{"formula": "second intermediate in the aqueous cleavage of the Si-O bond of Si(OH)3-OHf(OH)3 (a cluster model of a silicate of Hf) by OH⁻", "case": "3 further explicit waters, etchant at 1 mol/L, associative path; at this point: adduct", "xc": "ωB97M-V/SMD//B3LYP-D4", "Wiberg bond index of the Si–O bond to the leaving group": 0.44, "IAO-derived charge of the silicon center [e]": 1.86, "leaving-oxygen IAO charge [e]": -0.83}